Calculated properties

Formula, Space group, System, Method, Volume [Å³ per atom]
trigonal magnesium cadmium mercury selenide (Mg2Cd2HgSe5), P3m1, +1.5% (11-20) biaxial strain, GGA-PBE, 29.3
trigonal cadmium mercury telluride (CdHgTe2), P3m1, +1.5% (0001) biaxial strain, LDA, 34.4